Q: What does LDA give for a two-dimensional structure of MoSTe (double layer, interlayer rotation 180°, S at the Mo top site)?
A: The adhesion energy between the two layers is 0.247 J m-2.

Q: What does PBEsol+SOC give for HfSi2C3 in P63mc?
A: The hole effective mass (harmonic mean over directions) is 0.535 m_e.

Task: estimate the PBE+D3 result for orthorhombic In₆PNAs₄ in #25 ((1+1) SL) (remark: doubtful).
Answer: G_VRH 27.51 GPa, Young's modulus E in the Hill approximation 71.40 GPa, polycrystalline Poisson's ratio ν (Hill average) 0.297, Vickers hardness (empirical model) 4.155 GPa, longitudinal sound speed in the polycrystalline material 4.170 km s⁻¹ and v_t (polycrystal) 2.239 km s⁻¹

Q: What does LDA give for trigonal CdHgSTe in #156?
A: The a-axis length is 4.321 angstrom, the unit cell dimension c is 7.101 angstrom, the density is 6.837 g cm⁻³, the average nearest-neighbour interatomic distance is 2.575 angstrom and the average distance d_avg from Cd to the 4 nearest atoms is 2.672 angstrom.

Task: estimate the GFN1-xTB (tight binding) result for tetragonal ordered InAs₀.₅P₀.₅ in #115.
Answer: volume per atom 27.2 Å^3/atom

Q: What does PBEsol give for orthorhombic MnFeCo₂Pd₂Ni₂ in #47 ((2+2) SL)?
A: The calculated energy band gap is 0.00 eV.

Q: What does HSE06@PBE give for orthorhombic SrSeS in #67 ((2+2) SL)?
A: The calculated energy band gap is 1.85 eV.

Task: estimate the PBEsol result for Mn6AgZnCN in P4mm (1 + 1 superlattice).
Answer: E_f -0.09 eV per atom

Task: estimate the PBE+D3(BJ) result for a two-dimensional structure of TaSTe (parallel bilayer, S-on-Ta stacking).
Answer: electronic DOS in a window of about ±0.2 eV centered on the Fermi energy 0.750 states/eV per atom and adhesion energy between the two layers 0.598 J m-2

Q: What does MACE-MPA-0 (machine-learned potential) give for monoclinic Cd₄SSeTe₂ in #6?
A: The volume per atom is 32.1 Å^3/atom.

Task: estimate the PBEsol result for rutile TiO2 in P42/mnm.
Answer: E_f -3.14 eV per atom
In experiments on TiO2 (P42/mnm), the formation enthalpy is -218 kcal/mol (rutile, 298 K).

Q: What does RPBE give for tetragonal Y₂TaNbO₈ in #115 ((2+2) SL)?
A: The calculated energy band gap is 1.93 eV.

Q: What does PBE give for tetragonal FePt₂Ni in #123?
A: The net magnetic moment μ is 1.19 μB per atom.

Q: What does rVV10 give for a two-dimensional structure of chromium diselenide (double layer, interlayer rotation 180°, Se at the Cr top site)?
A: The net magnetic moment μ is 0.71 μB per atom.

Q: What does PBE give for rhombohedral Zr₃Nb₃Hg₂ in #155 ((1+1) SL) (remark: doubtful)?
A: The electronic DOS in a window of about ±0.4 eV centered on the Fermi energy is 1.016 states/eV per atom.

Q: What does LDA give for a two-dimensional structure of SnZnSe₂ (double layer, interlayer rotation 180°, Se–Se eclipsed across the interface)?
A: The adhesion energy between the two layers is 0.143 J m-2.